When the Al_Ga defect in rhombohedral GaInZnO4 (space group R3m, #160) (ordered model, neutral, 1e20 defects/cm³, 300 K, relaxation-time approximation) is calculated with r2SCAN + T-matrix and Boltzmann transport (remark: this method missed its lab check; the real, disordered material conducts heat much less well), the phonon mean free path (MFP) at which cumulative κ reaches 50% of the total is 160 nm.